DFT results

Sr2Pt3AuGa4 (space group C222), Al substituting for Ga (site 1 of 3), 1 in 12 | HSE06 hybrid DFT | ΔE_sub: -0.26 eV
Mn1 Sb2 Zr5 (space group I4/mcm, #140) | r2SCAN meta-GGA (remark: doubtful) | average volume per atom: 21.5 Å^3/atom
InSbS (space group C2/m), O substituting for S, 1 in 12 | rVV10 | ΔE_sub: -0.99 eV
Al1 H1 Rb1 Sb1(11-20) surface (space group R3m, #160), t_film = 8.7 Å | sX-LDA | computed lowest direct band-gap energy E_dir: 1.450 eV
Hg3 Se2 Te1 (space group Pmm2, #25), As atom occupying a Te lattice site, substitution level 1/4 | r2SCAN meta-GGA | ΔE_sub: 1.00 eV
Cu1 O1 (space group P42/mmc, #131), S atom occupying an O lattice site, substitution level 1/16 | DFT (PBEsol) (remark: doubtful: a missing or small moment may come from starting with too little spin, or none) | density of states within about 0.4 eV of the Fermi energy: 0.547 states/eV per atom
Ru2 Y3 Zn1(110) surface (space group P4/mmm, #123), t_film = 4.8 Å | PET-OMat-S (machine-learned potential) | E_surf: 1.07 J/m²
Ca4 La1 (space group R-3m, #166), neutral missing Ca atom (next to 12 Ca), supercell size: 35 atoms, chemical potential limit: Ca-rich | HSE06 hybrid DFT (remark: doubtful: it includes the strain energy of another functional's geometry) | defect formation enthalpy ΔH_f: 1.05 eV
Co2PdNi (space group P-6m2), neutral Ni vacancy, 36-atom cell | r2SCAN meta-GGA | average outward relaxation of the first-neighbor shell around the defect: -0.016 Å | maximum host-atom displacement: 0.037 Å
delta-Pd2Al3 (space group P-3m1), Zn substituting for Pd, 1 in 18 | r²SCAN+SOC (remark: doubtful: it includes the strain energy of another functional's geometry) | ΔE_sub: 1.81 eV
Co2 In1 Sc1 (space group P4/mmm, #123), neutral antisite In on the Sc sublattice, 32-atom cell, chemical potentials of the pure elements | r2SCAN meta-GGA | defect formation enthalpy ΔH_f: 1.27 eV
Ga2 S1 Se1 (space group R3m, #160), sheet, 1 monolayer | SevenNet-0+D3(BJ) (machine-learned potential) | energy of cleavage: 0.30 J/m²
Pt2Pd3Zn2 (space group C2/m), (100) surface, 8.7 Å film | r2SCAN meta-GGA | E_surf: 1.80 J/m²
Co1 Si4 Ti1(11-20) surface (space group R-3m, #166), t_film = 5.4 Å | SevenNet-l3i5 (machine-learned potential) | E_surf: 1.62 J/m²
Ba3 N1 Sn1 (space group P63/mmc, #194) | DFT-LDA | density of states within about 0.4 eV of the Fermi energy: 0.832 states/eV per atom
Hf4SeS (space group P-6m2), neutral S vacancy, 24-atom cell | r2SCAN meta-GGA | average outward relaxation of the first-neighbor shell around the defect: -0.072 Å | maximum host-atom displacement: 0.074 Å
CuAsO2 (space group P-1), sheet, 1 layer | LDA+U | IP: 5.14 eV
S4 Sn1 Ti1 (space group P3m1, #156), neutral antisite S on the Sn sublattice (site 2 of 2), 36-atom cell, chemical potentials of the pure elements | HSE06+D3(BJ) (remark: doubtful: it includes the strain energy of another functional's geometry) | defect formation enthalpy ΔH_f: 3.36 eV
Cs3 Ir1 O4 (space group I4/mmm, #139), Cl atom occupying an O lattice site, substitution level 1/16 | DFT (PBEsol) (remark: doubtful: the moment doesn't fit the electron count, so bands are partly filled on this k-mesh) | net spin magnetic moment per cell: 5.194 Bohr magnetons | largest on-site spin moment: 0.762 Bohr magnetons
TaMo3S4Se4, sheet | DFT-LDA (remark: doubtful) | workfunction: 5.70 eV
Cu6 In1 Zn6 (space group C2/m, #12), neutral antisite Cu on the Zn sublattice (site 3 of 3), 26-atom cell, chemical potentials of the pure elements | DFT (PBEsol) | defect formation enthalpy ΔH_f: 0.24 eV
In1 La1 Ni2 (space group R-3m, #166) | r2SCAN meta-GGA | density of states within about 0.2 eV of the Fermi energy: 0.714 states/eV per atom | average Fermi velocity: 4.111 10⁵ m/s
Nb3 Ru1(110) surface (space group Cmcm, #63), t_film = 10.4 Å | mBEEF | workfunction: 3.59 eV
MgHf2Ir3 (space group P4/mmm), (101) surface, 12.0 Å film | r2SCAN meta-GGA | E_surf: 2.40 J/m²